Calculated properties

orthorhombic Zr2ON2 (space group Fddd), spin-restricted | r2SCAN | density 5.36 g/cm3 | cohesive energy (E_coh) 6.97 eV atom⁻¹
SrCu2GeSe4 (space group P3121) | r2SCAN | density 5.20 g/cm3 | energy above the lowest-energy combination of other phases 20 meV/atom | cohesive energy (E_coh) 3.75 eV atom⁻¹ [lab value: SrCu2GeSe4 (orthorhombic, Ama2): density 5.279 g/cm³ (single crystal, from X-ray cell)]
hexagonal Mn2InN (space group P6_3/mmc) | PBEsol | density 8.30 g/cm3 | energy above the lowest-energy combination of other phases 120 meV/atom | electronic density of states at the Fermi level N(E_F) 0.02 per eV per atom
cubic Lu2Ge2O7 | r2SCAN | density 8.53 g/cm3 | energy above the lowest-energy combination of other phases -41 meV/atom | cohesive energy (E_coh) 6.14 eV atom⁻¹
Zr4BN (space group P-4m2) | r2SCAN | density 6.11 g/cm3 | energy above the lowest-energy combination of other phases 93 meV/atom | cohesive energy (E_coh) 6.49 eV atom⁻¹ | electronic density of states at the Fermi level N(E_F) 0.41 per eV per atom
tetragonal ZnAu2O4 (space group I4_1/amd) | r2SCAN | density 8.76 g/cm3 | energy above the lowest-energy combination of other phases 91 meV/atom | cohesive energy (E_coh) 3.29 eV atom⁻¹
tetragonal YAgTe2 (space group P-42_1m) | r2SCAN | density 6.27 g/cm3 | energy above the lowest-energy combination of other phases 5 meV/atom | cohesive energy (E_coh) 3.98 eV atom⁻¹ [lab value: density 6.45 g/cm³ (tetragonal, AgGdTe2 type, X-ray)]
rhombohedral RbErO2 (space group R-3m) | r2SCAN | density 7.12 g/cm3 | energy above the lowest-energy combination of other phases -108 meV/atom
L10 FePd | r2SCAN | density 9.84 g/cm3 | energy above the lowest-energy combination of other phases 8 meV/atom | cohesive energy (E_coh) 4.50 eV atom⁻¹ | electronic density of states at the Fermi level N(E_F) 0.61 per eV per atom
orthorhombic MoNiBi4 (space group P2_12_12) | r2SCAN+rVV10 | density 10.96 g/cm3 | energy above the lowest-energy combination of other phases 280 meV/atom | cohesive energy (E_coh) 3.25 eV atom⁻¹ | electronic density of states at the Fermi level N(E_F) 0.49 per eV per atom
MnGa2O4 (space group Fd-3m) | r2SCAN+U | density 5.68 g/cm3 | energy above the lowest-energy combination of other phases -48 meV/atom
monoclinic LiYC3Te2 (space group P2_1/m) | r2SCAN | density 4.37 g/cm3 | energy above the lowest-energy combination of other phases 32 meV/atom | cohesive energy (E_coh) 5.57 eV atom⁻¹ | electronic density of states at the Fermi level N(E_F) 0.02 per eV per atom